Computed values

melt-quenched amorphous InGaZnO4 (quench rate 3 K/ps), Zn atom (bonded to 4 O; to 5 O without the defect; 2.45 Å from the defect) at interstitial H (charge -1; as H on metal; nearest metals In at 1.7 Å, Zn at 2.5 Å, Ga at 2.7 Å, Ga at 2.7 Å and Ga at 3.6 Å)
functional: r2SCAN
remark: not checked against measurements; a learned potential made the glass; usually not the lowest form at this charge; includes a lasting rearrangement of the glass; without the cell's charged background, about 0.2 eV higher per unit of positive charge; with the core hole its sign may differ
initial-state Zn 1s binding-energy shift (relative to its element's mean in the defect-free film): 0.08 eV
initial-state Zn 1s binding-energy shift (relative to the same atom without the defect): 0.26 eV